Calculated properties

Task: estimate the HSE06 hybrid DFT result for the neutral Te vacancy (site 5 of 5) in Zn₆SeTe₅ (space group Cm, No. 8) (36-site supercell, all Δμ = 0 relative to the elemental phases) (remark: doubtful: it includes the strain energy of another functional's geometry).
Answer: formation energy E_f 3.23 eV